First-principles data

At the r2SCAN meta-GGA level, gallium replacing cobalt in NbCoCuIn (No. 216) (1 out of 8) (remark: doubtful) shows an energy of substitution of 1.07 eV.
At the HSE06 hybrid DFT level, Ga4Al2P3As3 (Pm) shows a calculated max. energy gap near EF of 1.933 eV and a calculated energy gap between occupied and unoccupied states of 1.933 eV.
At the GGA-PBEsol level, a neutral C-on-N antisite in Rb2HgC4N4 (I41/amd) (44-atom cell, from the pure elements) shows a defect formation enthalpy ΔHf of 5.16 eV.
According to SevenNet-0 (machine-learned potential), LiTbSe2 (R-3m) has a volume of 23.6 A^3/atom.
According to N12, Sr5PbTe6 (No. 162) has a calculated band-gap energy of 2.00 eV.
According to PET-OMat-S (machine-learned potential), nitrogen replacing sulfur (site 5 of 5) in Cd8S5Te3 (No. 8) (1 out of 10) has an energy of substitution of 3.29 eV.
At the optPBE-vdW level, the (010) face of Ca3Al2Si2 (No. 71) (11.1-Å-thick slab) (remark: doubtful: it includes the strain energy of another functional's geometry) shows a surface energy σ of 1.02 J m⁻².
At the r2SCAN+D3(BJ) level, a sheet of InGaSe2 (C2/m) (2 layers) shows a CBM depth below vacuum of 4.14 eV.